First-principles data

Formula & Symmetry & Method & Calculated smallest direct gap [eV] \\
\hline
TiSiC$_2$ & R3m & r2SCAN meta-GGA & 1.303 \\